Sr-Cu-Ga-Al compound SrCuGa2Al (space group I-4m2, No. 119), (100) slab, 6.3 Å thin film / PBEsol / γ_surf: 1.07 J m⁻²
neodymium oxybromide (space group P4/nmm, No. 129), (100) slab, 4.0 Å thin film / r2SCAN / γ_surf: 0.47 J m⁻²